Calculated properties

Crystal, Symmetry, System, Functional, Remark, Result
pyrophanite (TiMnO3), -, "Sb_Ti defect, 1 in 8", GGA-PBEsol, doubtful, substitution energy 6.58 eV
Co2RhIr, Pmm2, -, PET-OMat-S (machine-learned potential), -, formation energy 0.02 eV per atom